Simulation summary

Calculations on Ta2MnNi (No. 123) with PET-OMat-S (machine-learned potential) yield an elastic constant C44 of 58.23 GPa, a ν (Hill average) of 0.381, a longitudinal wave velocity of the polycrystalline aggregate of 4.633 km/s, a transverse sound velocity vt of the polycrystalline aggregate of 2.029 km/s and an elastic-constant Debye temperature TD of 280.0 K. Calculations on NbNi2Ag3Al2 (No. 156) with PET-OMat-S (machine-learned potential) yield an elastic constant C44 of 29.18 GPa, a ν (Hill average) of 0.408, a longitudinal wave velocity of the polycrystalline aggregate of 4.457 km/s, a transverse sound velocity vt of the polycrystalline aggregate of 1.753 km/s and an elastic-constant Debye temperature TD of 235.9 K. With SevenNet-l3i5 (machine-learned potential), we obtain for InMgTiCl6 (P312) (on the lattice of InCdTiCl6) an elastic constant C44 of 4.75 GPa, a ν (Hill average) of 0.284, a longitudinal wave velocity of the polycrystalline aggregate of 2.923 km/s, a transverse sound velocity vt of the polycrystalline aggregate of 1.606 km/s and an elastic-constant Debye temperature TD of 172.2 K. With PET-OMat-S (machine-learned potential), we obtain for DyCu3B2 (No. 191) an elastic constant C44 of 69.81 GPa, a ν (Hill average) of 0.294, a longitudinal wave velocity of the polycrystalline aggregate of 5.174 km/s, a transverse sound velocity vt of the polycrystalline aggregate of 2.795 km/s and an elastic-constant Debye temperature TD of 406.2 K. With SevenNet-l3i5 (machine-learned potential), we obtain for ScNbNi4Al2 (P-6m2) an elastic constant C44 of 45.86 GPa, a ν (Hill average) of 0.355, a longitudinal wave velocity of the polycrystalline aggregate of 5.928 km/s, a transverse sound velocity vt of the polycrystalline aggregate of 2.810 km/s and an elastic-constant Debye temperature TD of 389.3 K. Calculations on Sn2Ge3Se2Te3 (R-3m) with PET-OMat-S (machine-learned potential) yield an elastic constant C44 of 42.88 GPa, a ν (Hill average) of 0.259, a longitudinal wave velocity of the polycrystalline aggregate of 3.656 km/s, a transverse sound velocity vt of the polycrystalline aggregate of 2.086 km/s and an elastic-constant Debye temperature TD of 228.9 K. With MACE-MPA-0+D3(BJ) (machine-learned potential), we obtain for Ir4As4TeS3 (No. 146) an elastic constant C44 of 108.9 GPa, a ν (Hill average) of 0.275, a longitudinal wave velocity of the polycrystalline aggregate of 5.489 km/s, a transverse sound velocity vt of the polycrystalline aggregate of 3.057 km/s and an elastic-constant Debye temperature TD of 392.8 K. Calculations on OsNi12Ga3 (No. 123) with MACE-MPA-0 (machine-learned potential) yield an elastic constant C44 of 115.7 GPa, a ν (Hill average) of 0.305, a longitudinal wave velocity of the polycrystalline aggregate of 5.509 km/s, a transverse sound velocity vt of the polycrystalline aggregate of 2.918 km/s and an elastic-constant Debye temperature TD of 429.6 K. Calculations on Hf2Ir2Co2InAl (P-4m2) with PET-OMat-S (machine-learned potential) yield an elastic constant C44 of 96.00 GPa, a ν (Hill average) of 0.339, a longitudinal wave velocity of the polycrystalline aggregate of 4.465 km/s, a transverse sound velocity vt of the polycrystalline aggregate of 2.205 km/s and an elastic-constant Debye temperature TD of 294.3 K. With PET-OMat-S (machine-learned potential), we obtain for RuNi2Ge4 (No. 166) an elastic constant C44 of 79.99 GPa, a ν (Hill average) of 0.337, a longitudinal wave velocity of the polycrystalline aggregate of 5.011 km/s, a transverse sound velocity vt of the polycrystalline aggregate of 2.484 km/s and an elastic-constant Debye temperature TD of 334.3 K. With r2SCAN, we obtain for Mn23Si6 (No. 225) (at 1.5 gigapascals) (remark: doubtful) an elastic constant C44 of 62.51 GPa, a largest single-site spin moment (m_max) of 4.124 μB, a ν (Hill average) of 0.274, a longitudinal wave velocity of the polycrystalline aggregate of 5.368 km/s, a transverse sound velocity vt of the polycrystalline aggregate of 2.994 km/s and an elastic-constant Debye temperature TD of 410.3 K. With PET-OMat-S (machine-learned potential), we obtain for Ru2CoNiAl4 (No. 99) (in the Ru2PtNiAl4 lattice) an elastic constant C44 of 91.66 GPa, a ν (Hill average) of 0.254, a longitudinal wave velocity of the polycrystalline aggregate of 6.117 km/s, a transverse sound velocity vt of the polycrystalline aggregate of 3.512 km/s and an elastic-constant Debye temperature TD of 488.1 K.